crystal, space group, functional, remark, E_form [eV per atom]
WFe3, "P4/mmm, No. 123", DFT (PBEsol), -, 0.04
Si2Ge3C, "P3m1, No. 156", mBEEF, doubtful: it includes the strain energy of another functional's geometry, 0.41